Calculated properties

GaZnNi [Amm2, orthorhombic]
functional: r2SCAN+rVV10
V/N: 15 Å3/atom